Simulation summary

Crystal & Space group & Case & Method & Result \\
\hline
Sn3Ge4Si3 & #8 & +1.6% biaxial strain parallel to (100) & PBE & longest Sn–X distance (X = first-shell neighbor) 2.713 Å; lattice strain perpendicular to the (100) planes -0.809 % \\
Sn2FeNbO6 & Pmm2 & +0.8% uniaxial strain along [010] & rev-vdW-DF2 & longest Sn–X distance (X = first-shell neighbor) 2.666 Å; average transverse strain -0.357 % \\
LuGaSn & #74 & under 3 GPa & PBE & longest Sn–X distance (X = first-shell neighbor) 3.454 Å; volume change -5.374 % \\
Ga8SnGeO16 & #2 & -2% biaxial strain parallel to (010) & r2SCAN & longest Sn–X distance (X = first-shell neighbor) 2.068 Å; lattice strain perpendicular to the (010) planes 2.454 % \\
BaSnN2C2S2Cl2 & Pm & -1.6% biaxial strain in the (001) plane & PBEsol & longest Sn–X distance (X = first-shell neighbor) 2.939 Å; lattice strain perpendicular to the (001) planes 2.794 % \\
SnGeSi2O8 & #35 & -0.8% biaxial strain parallel to (100) & PBEsol & longest Sn–X distance (X = first-shell neighbor) 2.011 Å; lattice strain perpendicular to the (100) planes 0.319 % \\
AuCu2Sn & #59 & - & r2SCAN & longest Sn–X distance (X = first-shell neighbor) 2.957 Å \\
CuSnZn2O4 & #12 & -1.5% biaxial strain parallel to (001) & PBE & longest Sn–X distance (X = first-shell neighbor) 2.125 Å; lattice strain perpendicular to the (001) planes 1.127 % \\
Sn3GeSi8 & #8 & uniaxial strain ∥ [010]: -2% & PBEsol & longest Sn–X distance (X = first-shell neighbor) 2.615 Å; average transverse strain 0.394 % \\
Cd2SnMgO4 & #25 & -0.8% biaxial strain parallel to (001) & PBE & longest Sn–X distance (X = first-shell neighbor) 2.247 Å; lattice strain perpendicular to the (001) planes 1.278 % \\
PdSn4 & Ccce & -1.5% uniaxial strain along [001] & r2SCAN & longest Sn–X distance (X = first-shell neighbor) 2.806 Å; average transverse strain 0.528 % \\
Sn2SiS4 & #14 & uniaxial strain ∥ [010]: +3% & rev-vdW-DF2 & longest Sn–X distance (X = first-shell neighbor) 2.832 Å; average transverse strain -0.803 % \\
Ag3Cu3Sn2 & #38 & uniaxial strain ∥ [010]: +0.5% & PBE & longest Sn–X distance (X = first-shell neighbor) 3.294 Å; average transverse strain -0.176 % \\
Ba3Ti2SnO9 & #25 & uniaxial strain ∥ [100]: +0.8% & PBE & longest Sn–X distance (X = first-shell neighbor) 2.117 Å; average transverse strain -0.244 % \\
Hf2SnGeO8 & #71 & under 5 GPa & PBEsol & longest Sn–X distance (X = first-shell neighbor) 2.090 Å; volume change -2.235 % \\
Sn5Ge5Si6 & #8 & +1.5% biaxial strain parallel to (001) & PBEsol & longest Sn–X distance (X = first-shell neighbor) 2.771 Å; lattice strain perpendicular to the (001) planes -1.129 % \\
Ge2SnSiO8 & #1 & -1.5% biaxial strain parallel to (001) & PBEsol & longest Sn–X distance (X = first-shell neighbor) 1.946 Å; lattice strain perpendicular to the (001) planes 0.574 % \\
η-AuSn4 & #68 & -0.5% biaxial strain parallel to (001) & r2SCAN & longest Sn–X distance (X = first-shell neighbor) 3.060 Å; lattice strain perpendicular to the (001) planes 0.377 % \\
KScSn2O6 & #25 & - & PBE & longest Sn–X distance (X = first-shell neighbor) 2.130 Å \\
Mg2SnS4 & Pnma & +2.4% uniaxial strain along [010] & PBE & longest Sn–X distance (X = first-shell neighbor) 2.432 Å; average transverse strain -0.595 % \\
Sn2Si2CGe3 & #38 & - & PBEsol & longest Sn–X distance (X = first-shell neighbor) 2.529 Å \\
Co3Au3Sn2 & #38 & uniaxial strain ∥ [100]: -2% & PBEsol & longest Sn–X distance (X = first-shell neighbor) 2.913 Å \\
ZrAg5Sn2 & #25 & - & r2SCAN & longest Sn–X distance (X = first-shell neighbor) 3.400 Å \\
SnMoO5 & Amm2 & at 10 GPa & PBEsol & longest Sn–X distance (X = first-shell neighbor) 2.098 Å; volume change -5.266 % \\